Formula & Case & Functional & Remark & 2D elastic stiffness c11 (single layer) [N/m] & 2D elastic stiffness c12 (single layer) [N/m] \\
\hline
parallel-aligned MoSe₂ bilayer undergoing in-plane interlayer translation from AbA BcB to AbA CaC registry & biaxial strain of +2%, stacking sequence read from the bottom up, capital letters denote anions & DFT (LDA) & not checked against measurements & 107.0 & 23.5 \\
monolayer α-In₂Se₃ (tetrahedral side up) sliding over monolayer α-In₂Se₃ (tetrahedral side down) from the AbBcA BaCcB to the AbBcA CbAaC configuration & 1 GPa pressure applied perpendicular to the layers, first letter is the lowest site, anion sites in capitals & DFT (LDA) & not checked against measurements & 71.7 & 30.3 \\
parallel-aligned WS₂ bilayer undergoing in-plane interlayer translation from AbA BcB to AbA CaC registry & 1 GPa pressure applied perpendicular to the layers, first letter is the lowest site, anion sites in capitals & DFT (LDA) & not checked against measurements & 158.4 & 32.1 \\